compound; symmetry; theory; avg. Bader charge (V) [e]; avg. Bader charge (Ir) [e]; avg. Bader charge (Pt) [e]
Ir3Pt3V2; Pm; r²SCAN; 1.41; -0.40; -0.54